We ran DD-PBE0 on hydrogen interstitial (H_i) in amorphous InGaZnO4 (168-atom cell, configuration 4) (remark: a learned potential made the glass; the activation energy is too high, to judge by measurements; the highest saddle's energy is only estimated) and found that its long-range migration barrier from the deepest site (charge +1) is 1.53 eV.